Computed values

Task: estimate the r2SCAN+rVV10 result for an isolated Pb adatom on W(100) (remark: this method missed its lab check on barriers; the program warned about an electronic state; the slab's magnetism may be an artefact).
Answer: adatom migration barrier for hopping in the most favorable direction 0.868 eV and exchange diffusion barrier with a surface atom 1.793 eV

Task: estimate the RPBE result for an isolated Ge adatom on Mo(100) (remark: the same calculation in r2SCAN+rVV10 missed its lab check on barriers).
Answer: adatom migration barrier for hopping in the most favorable direction 1.500 eV and exchange diffusion barrier with a surface atom 1.762 eV

Q: What does PBEsol give for an adsorbed Mo monomer on Cu(111) with a quarter monolayer of Mo alloyed into the top layer (remark: not checked against measurements; a lower route may have been missed; functionals disagree on its spin; the added element's arrangement is assumed)?
A: The adatom migration barrier for hopping in the most favorable direction is 0.725 eV.

Task: estimate the PBEsol result for an isolated Al adatom on Rh(111) under 1.5% biaxial tensile strain (remark: not checked against measurements).
Answer: adatom migration barrier for hopping in the most favorable direction 0.228 eV